Computed values

Calculations on ZnKSb (P4/nmm, #129) (temperature: 300) with PET-OMat, anharmonic (SCPH), static frequency at 300 K, on a structure that the potential relaxed and DFT didn't yield a static frequency of the lowest optical mode at Γ at 300 K by SCPH in a learned potential of 47 cm⁻¹.
Calculations on LiCd4P3 (R-3m) (temperature: 300) with PET-OMAD, anharmonic (SCPH), static frequency at 300 K (on a structure that the potential relaxed and DFT didn't) yield a static frequency of the lowest optical mode at Γ at 300 K by SCPH in a learned potential of -15 cm⁻¹.
With PET-OMAD, anharmonic (SCPH), static frequency at 300 K (on a structure that the potential relaxed and DFT didn't), we obtain for RbGeI3 (R-3c, #167) (temperature: 300) a static frequency of the lowest optical mode at Γ at 300 K by SCPH in a learned potential of -12 cm⁻¹.
With PET-MAD, anharmonic (SCPH), static frequency at 300 K, on a structure that the potential relaxed and DFT didn't, we obtain for ScCuS2 (R-3m, #166) (temperature: 300) a static frequency of the lowest optical mode at Γ at 300 K by SCPH in a learned potential of 72 cm⁻¹.